Crystal & Space group & Theory & Result \\
\hline
quartz-type BPO4 & P3121 & r2SCAN & hole mass (in the ab plane) 7.5 m_e; hole mass (along c) 2.1 m_e \\
hexagonal BaTe & P63/mmc & r2SCAN+rVV10 & hole mass (in the ab plane) 0.72 m_e; hole mass (along c) 0.71 m_e \\
Li2SmErSe4 & P2/m & r2SCAN & hole mass (normal to the bc plane) 0.35 m_e; hole mass (along c) 1.9 m_e; hole mass (along b) 1.9 m_e \\
trigonal F6KLiRh & P312 & r2SCAN & hole mass (in the ab plane) 17 m_e; hole mass (along c) 38 m_e \\
Na2Zn2O3 & P21/c & r2SCAN & hole mass (along b) 0.65 m_e; hole mass (at 4° from the normal to the bc plane) 1.5 m_e; hole mass (at 4° from c) 2.7 m_e \\
triclinic C21H14ClFO2 & P-1 & r2SCAN+rVV10 & hole mass (at 5° from [1−10]) 3.3 m_e; hole mass (at 16° from [110]) 6.2 m_e; hole mass (at 13° from the normal to the ab plane) 13 m_e \\
trigonal BiCsMo2O8 & P-3 & r2SCAN & hole mass (in the ab plane) 3.8 m_e; hole mass (along c) 39 m_e \\
monoclinic B6La4O15 & C2/c & r2SCAN & hole mass (along b) 3.2 m_e; hole mass (along a) 11 m_e \\
ZnIn2Se4 & I-4 & r2SCAN+rVV10 & hole mass (in the ab plane) 0.65 m_e; hole mass (along c) 0.78 m_e \\
triclinic BiCr2O6Sr & P1 & r2SCAN+U & hole mass (at 21° from b) 2.0 m_e; hole mass (at 20° from the normal to the bc plane) 3.5 m_e; hole mass (at 23° from [011]) 9.2 m_e \\
monoclinic AuF6Pd2 & C2/m & r2SCAN+rVV10 & hole mass (at 2° from the normal to the ab plane) 1.5 m_e; hole mass (along b) 2.4 m_e; hole mass (at 2° from a) 7.2 m_e \\
HgIBr & Cmc21 & r2SCAN+rVV10 & hole mass (along b) 0.96 m_e; hole mass (along a) 1.4 m_e; hole mass (along c) 9.4 m_e \\
C4H12AgNSe5 & Cc & r2SCAN+rVV10 & hole mass (along c) 1.1 m_e; hole mass (along b) 36 m_e; hole mass (normal to the bc plane) 38 m_e \\
FrMo3O8 & P-3m1 & r2SCAN+U & hole mass (in the ab plane) 1.9 m_e \\
Pb3O2Br2 & Pnma & r2SCAN+rVV10 & hole mass (along b) 1.9 m_e; hole mass (along a) 5.2 m_e; hole mass (along c) 6.8 m_e \\
orthorhombic Co2F8FeNa & Cmmm & r2SCAN+U & hole mass (along a) 20 m_e \\
tetragonal AgAlSe2 & P-4m2 & r2SCAN+rVV10 & hole mass (in the ab plane) 1.1 m_e; hole mass (along c) 1.0 m_e \\
orthorhombic CaGe3S4 & Cmcm & r2SCAN & hole mass (along c) 0.10 m_e; hole mass (along b) 0.24 m_e; hole mass (along a) 0.69 m_e \\
tetragonal Bi2CsEu2Rb & P4mm & r2SCAN+rVV10 & hole mass (in the ab plane) 34 m_e \\
monoclinic AcCeIN2 & P21/m & r2SCAN+rVV10 & hole mass (along b) 0.90 m_e; hole mass (at 2° from c) 2.5 m_e \\
rhombohedral MnO6Ti2Zn & R3 & r2SCAN+U & hole mass (in the ab plane) 6.3 m_e; hole mass (along c) 4.6 m_e \\
SrLaCuGaO5 & Cm & r2SCAN & hole mass (normal to the bc plane) 0.28 m_e; hole mass (along c) 0.72 m_e \\
CuGa2AsSe2 & I-4m2 & r2SCAN & hole mass (in the ab plane) 0.51 m_e; hole mass (along c) 0.73 m_e \\
monoclinic Cs2O7P2Sr & C2/c & r2SCAN & hole mass (at 2° from a) 7.5 m_e; hole mass (along b) 9.1 m_e; hole mass (at 2° from the normal to the ab plane) 20 m_e \\
Na3PdIn2O6 & C2/m & r2SCAN & hole mass (along b) 4.9 m_e; hole mass (at 14° from [101]) 9.7 m_e; hole mass (at 15° from [10−1]) 18 m_e \\
C8H20Br4N2Pb & P21/c & r2SCAN+rVV10 & hole mass (along c) 0.33 m_e; hole mass (along b) 0.34 m_e \\
monoclinic BaCd2K2O4 & C2/m & r2SCAN & hole mass (along b) 2.6 m_e; hole mass (at 4° from the normal to the ab plane) 5.0 m_e; hole mass (at 4° from a) 9.6 m_e \\
Cs2RbTiF6 & P-1 & r2SCAN+U & hole mass (at 6° from [101]) 36 m_e; hole mass (at 6° from [110]) 43 m_e \\
orthorhombic AgMnS4Zr & Imma & r2SCAN & hole mass (along c) 0.57 m_e; hole mass (along a) 0.87 m_e; hole mass (along b) 1.6 m_e \\
Hf2O(AsO4)2 & C2/m & r2SCAN & hole mass (along b) 1.9 m_e; hole mass (at 10° from c) 7.0 m_e; hole mass (at 10° from the normal to the bc plane) 17 m_e \\
orthorhombic SSeZr & Pmn21 & r2SCAN+rVV10 & hole mass (along a) 0.24 m_e; hole mass (along b) 0.65 m_e; hole mass (along c) 0.78 m_e \\
monoclinic C2CsLaO6 & C2/c & r2SCAN & hole mass (at 6° from the normal to the ab plane) 3.2 m_e; hole mass (at 6° from a) 15 m_e; hole mass (along b) 16 m_e \\